Computed values

Crystal, System, Method, Remark, Result
B occupying an interstitial site under the Si-terminated (021) face of C49-TiSi₂, "axes a < c < b, 1.2 B atoms/nm², most stable site 2.37 to 4.73 Å deep", rev-vdW-DF2, the real surface would probably be partly covered by its own adatoms; a host atom moved far off its site, lowest of the three B normal-mode frequencies in a rigid host 328 cm^-1; intermediate frequency among the three frozen-host vibrational modes of the boron atom 550 cm^-1; vibrational wavenumber of B in the frozen host (highest of its three modes) 649 cm^-1
saddle point for B migration into the Si-terminated (011) surface of PtSi, "b < a < c setting, 1.3 B/nm², between the best surface site and the best site within 2.37 Å of the surface", rev-vdW-DF2, the saddle leads to a state with a displaced host atom, "B vib. freq. (fixed host, lower of 2 modes ⊥ to path) 288 cm^-1; frozen-host vibration frequency of the boron atom for the harder of its two modes transverse to the path 584 cm^-1"